Computed values

YNbO4 [#115], at 4 gigapascals by PBEsol → ΔV/V_0 -2.118 %
MgCd2Mn3Te6 [#123], at 3 gigapascals by PBEsol → ΔV/V_0 -5.003 %
ThRh2 [#194], at 1.5 gigapascals by r2SCAN → ΔV/V_0 -0.945 %
InBN2 [#160], at 2 gigapascals by PBE → ΔV/V_0 -1.247 %